Calculated properties

Task: estimate the r2SCAN on HSE06 geometries result for the Si-vacancy pair (Si_In–V_In) in zinc-blende indium monophosphide (space group F-43m) (charge -1, spin 1/2, about C1 symmetry, nucleus: In with 4 P at 2.55 to 2.57 Å, 2.56 Å from the atom with the most spin) (remark: the isotropic part lacks core polarization; in a test radical the isotropic part was over 25% off the all-electron value).
Answer: isotropic ¹¹⁵In hyperfine coupling a -80.7 MHz and axial ¹¹⁵In hyperfine coupling b (A∥ = a + 2b) -1.51 MHz

Q: What does HSE06 give for the Mg-N pair (Mg_In–N_O) in bixbyite diindium trioxide (space group Ia-3) (charge +1, spin 1/2, on the In site with 6 O at a mean 2.19 Å, about C1 symmetry, nucleus: In with 5 O at 2.12 to 2.24 Å and 1 N at 2.29 Å, 2.29 Å from the atom with the most spin) (remark: the isotropic part lacks core polarization)?
A: The isotropic ¹¹⁵In hyperfine coupling a is -111 MHz and the axial ¹¹⁵In hyperfine coupling b (A∥ = a + 2b) is 2.71 MHz.